Computed values

Within DFT-PBEsol, C impurity at the Σ9 (114)[1$\bar{1}$0] symmetric tilt grain boundary in face-centered cubic Cu (one solute atom per 1.08 nm²) (remark: the same calculation in r2SCAN missed its lab check) is found to have a min E$_{seg}$ vs. interstitial solute in bulk Cu (E$_{seg}$ < 0: segregation favored) of -0.57 eV.